When ScHf$_2$Nb (Pmm2, no. 25) is calculated with PBE, the wavenumber of the lowest-lying optical phonon at the Brillouin zone centre (negative if imaginary) is 60.38 cm⁻¹.
We ran r2SCAN on Mn$_2$IrCoGe$_2$ (P$\bar{6}$m2, no. 187) (+2% biaxial strain parallel to (0001)) and found that its N(E) within ~0.2 eV of E$_F$ is 0.357 states/eV per atom, its spin polarization around the Fermi energy is 3.79 % and its highest spin magnetic moment among all atomic sites is 3.784 μ_B.
We ran r2SCAN on Cd$_2$C (Fm$\bar{3}$m, no. 225) and found that its wavenumber of the lowest-lying optical phonon at the Brillouin zone centre (negative if imaginary) is 141.2 cm⁻¹.
We ran PBE on wurtzite GaN (P63mc) (+2% biaxial strain in the (0001) plane) and found that its ε$_{zz}$ (z normal to the (0001) plane) is -0.870 %.